First-principles data

Al substituting for W at the (103)[010] symmetric tilt grain boundary in C11b WSi2, substituting for W on the boundary plane, one solute atom per 1.00 nm² by r2SCAN meta-GGA (remark: not checked against measurements) => segregation energy E<sub>seg</sub> (zero: solute substituting in bulk WSi<sub>2</sub>, negative: bound) 0.36 eV